Calculated properties

When an In atom (neighbours O at 2.10, 2.21, 2.27, 2.27, 2.27 and 2.43 Å; H at 2.31 Å; nearest metal Zn at 3.01 Å; 2.31 Å from the defect) at an O vacancy holding one H (charge 0; as H on metal; the missing O was bonded to 2 In and 1 Zn; nearest metals In at 1.8 Å, In at 1.9 Å, Zn at 2.2 Å, Zn at 2.5 Å and In at 3.5 Å) in a-InGaZnO4 (low density, 5.24 g/cc) is calculated with r²SCAN (remark: a learned potential made the glass; this form is never the stable one in HSE06), the s-projected atomic spin population (PAW sphere) is 0.006 electrons, the atomic p spin population (PAW sphere) is 0.003 electrons and the d-orbital spin population in the atom's PAW sphere is 0.001 electrons.